{"compound": "galena (PbS)", "system": "substitutional Be impurity at the Pb site", "method": "r2SCAN+rVV10 with HSE06 band edges", "remark": "this method missed its lab check", "only stable charge state [e]": 0.00}
{"compound": "rhombohedral Bi2Se3", "system": "substitutional Sb impurity at the Bi site", "method": "DD-RSH-CAM", "remark": "this method missed its lab check", "only stable charge state [e]": 0.00}
{"compound": "zinc-blende CdTe", "space_group": "F-43m", "system": "Mg on Cd's site", "method": "DD-RSH-CAM", "only stable charge state [e]": 0.00}
{"compound": "Al4 As1 Sb3", "space_group": "P-43m, #215", "system": "substitutional P impurity at the As site, an ordered alloy", "method": "r2SCAN+rVV10 with HSE06 band edges", "only stable charge state [e]": 0.00}